We ran r2SCAN meta-GGA on a Ca-for-Sn substitution (Ca_Sn) in Cu3Au-type Pt3Sn (1-in-8 replacement) and found that its lattice parameter a is 4.028 Å, its average bond length at the dopant site (12 nearest neighbors) is 2.873 Å and its atomic volume change ΔΩ/Ω_0 is 0.231 %.
When a free-standing 2D crystal of GeS2Se4Sn2 is calculated with r2SCAN meta-GGA, the ionization potential is 6.25 eV.
When a neutral In-on-Ti antisite defect (In_Ti) in titanium vanadium indium carbide TiV3In2C2 in P3m1, No. 156 (32-atom supercell, referenced to the pure elements) is calculated with BEEF-vdW (remark: doubtful: it includes the strain energy of another functional's geometry), the E_form is 3.97 eV.
When B at the Zn position (site 2 of 4) in Zn₄S₃Se in No. 26 (1 out of 16) is calculated with HSE06 hybrid DFT, the calculated maximum gap around the Fermi energy is 2.042 eV and the calculated HOMO-LUMO gap is 0.000 eV.